Computed values

the reaction NH3* + F* → NH2* + HF* on Ru(0001) precovered with 5.9 N per nm², 1.02 nm² cell by harmonic transition-state theory on RPBE//rev-vdW-DF2 -> log10 of the forward rate constant in s⁻¹ (200 °C, per site at unit coverages) 0.5, log10 of the forward rate constant in s⁻¹ (300 °C, per site at unit coverages) 2.7, log10 of the forward rate constant in s⁻¹ (400 °C, per site at unit coverages) 4.2, log10 of the backward rate constant in s⁻¹ (300 °C, per site at unit coverages) 8.6